DFT results

r²SCAN run on Rb3Mg2H7 (rubidium magnesium hydride) (space group I4/mmm, No. 139) finished: mean reaction energy for full H2 release = 1.14 eV per molecule, maximum mass loss as H2 = 2.26 %
r²SCAN+rVV10 run on Na3BeH5 (sodium beryllium hydride) (space group I4/mcm, No. 140) finished: mean reaction energy for full H2 release = 1.16 eV per molecule
r²SCAN+rVV10 run on Na3AlH6 (sodium aluminum hydride) (space group P21/c, No. 14) finished: mean reaction energy for full H2 release = 0.95 eV per molecule
r²SCAN run on Li4RuH5 (lithium ruthenium hydride) (space group I4/m, No. 87) finished: mean reaction energy for full H2 release = 1.83 eV per molecule, maximum mass loss as H2 = 3.76 %
r²SCAN run on Rb2AlH5 (rubidium aluminum hydride) (space group Pnma, No. 62) finished: mean reaction energy for full H2 release = 0.99 eV per molecule, maximum mass loss as H2 = 2.48 %
r²SCAN run on NaMgH3 (sodium magnesium hydride) (space group Pnma, No. 62) finished: mean reaction energy for full H2 release = 1.00 eV per molecule, maximum mass loss as H2 = 6.01 %
r²SCAN run on cubic K2SiH6 finished: mean reaction energy for full H2 release = 0.66 eV per molecule, maximum mass loss as H2 = 5.38 %
r²SCAN run on K2LiRuH6 (potassium lithium ruthenium hydride) (space group P-3m1, No. 164) finished: mean reaction energy for full H2 release = 1.26 eV per molecule, maximum mass loss as H2 = 3.15 %